At the WC level, Y4BS3 (Cmmm) shows a density of states within about 0.4 eV of the Fermi level of 0.304 states/eV per atom.
According to DFT-HSE06, a neutral Sc interstitial (Sc(i)) in Sc5Pd2As (Fmmm) (32-atom cell) has a density of states within about 0.4 eV of the Fermi level of 0.574 states/eV per atom.
At the DFT-r2SCAN level, Hg substituting for In (4-fold site) in MgLa2Zn4In3 (C222) (1 in 9) shows a density of states within about 0.4 eV of the Fermi level of 0.395 states/eV per atom.
At the DFT-r2SCAN level, the neutral Ba vacancy (V(Ba)) (next to 3 Ag and 4 Cu) in Ba4Ag3Cu (Pmm2) (32-atom cell) shows a density of states within about 0.4 eV of the Fermi level of 0.707 states/eV per atom.
At the DFT (LDA) level, P incorporated on the N sublattice (P(N)) (site 2 of 8) in W2Mo5CrN8 (P3m1) (12.5% P) shows a density of states within about 0.4 eV of the Fermi level of 0.479 states/eV per atom.
According to DFT-PBEsol, Ru substituting for Co (next to 6 Co, 3 Fe and 3 Ni) in FeCoNi3 (P3m1) (25% Ru) has a density of states within about 0.4 eV of the Fermi level of 1.238 states/eV per atom, a spin polarisation near the Fermi level of -44.72 %, a net spin moment of the cell of 20.93 μB and a largest spin moment on one atom of 2.434 μB.
At the DFT-PBEsol level, neutral antisite Ca on the Sn sublattice (Ca(Sn)) in Ca2Pd4InSn (P-3m1) (32-atom cell) shows a density of states within about 0.4 eV of the Fermi level of 0.463 states/eV per atom.
According to r2SCAN+SOC, HfTa2NbC4 (Pmm2) has a density of states within about 0.4 eV of the Fermi level of 0.304 states/eV per atom.
At the DFT-PBEsol level, neutral antisite Au on the Co sublattice (Au(Co)) in Hf5Co2Au (I4/mcm) (32-atom cell) shows a density of states within about 0.4 eV of the Fermi level of 0.966 states/eV per atom.
At the r2SCAN+D3(BJ)+SOC level, a neutral Ba interstitial (Ba(i)) in BaMg8Al4 (I4/mmm) (52-atom cell) shows a density of states within about 0.4 eV of the Fermi level of 0.393 states/eV per atom.
At the HISS level, the neutral In vacancy (V(In)) (site 1 of 3) in Ca2AgIn8 (P4/mmm) (33-atom cell) shows a density of states within about 0.4 eV of the Fermi level of 0.347 states/eV per atom.
According to HISS, MgLa2Rh4Si3 (P-4m2) has a density of states within about 0.4 eV of the Fermi level of 0.433 states/eV per atom.